NiPt6Ga2 in C2/m | r2SCAN | magnetic moment: 0.00 μ_B/atom
Rb2Fe2O(AsO4)2 in Pnma | r²SCAN+U | magnetic moment: 0.00 μ_B/atom
CrPd14Ge in P4/mmm | r2SCAN | magnetic moment: 0.19 μ_B/atom
Gd2CoAl4Ge2 in I4/mmm | r2SCAN | magnetic moment: 0.00 μ_B/atom
Fe2OF3 in C2 | r²SCAN+U | magnetic moment: 0.17 μ_B/atom
Fe4Pd5Pt in P4/mmm | r2SCAN | magnetic moment: 1.46 μ_B/atom
Ba3Ce2PuO9 in P-3m1 | r2SCAN | magnetic moment: 0.27 μ_B/atom
KYbP2O7·2H2O in P21/c | r2SCAN | magnetic moment: 0.06 μ_B/atom
Cs6NpO6 in R-3 | r2SCAN | magnetic moment: 0.08 μ_B/atom
Sc5Co2Rh in I4/mcm | r2SCAN | magnetic moment: 0.00 μ_B/atom
BaCa4Ag2 in P21/m | r2SCAN | magnetic moment: 0.04 μ_B/atom
La2Fe3CoSi4 in P-4m2 | r2SCAN | magnetic moment: 0.00 μ_B/atom
FeAl2S4 in I-42m | r2SCAN | magnetic moment: 0.00 μ_B/atom
beta-ReCl4 in P2/c | r²SCAN+rVV10 | magnetic moment: 0.00 μ_B/atom
Na2BaU2O7 in I4/mmm | r²SCAN+U | magnetic moment: 0.00 μ_B/atom
V4Ni2Rh3 in C2/m | r2SCAN | magnetic moment: 0.00 μ_B/atom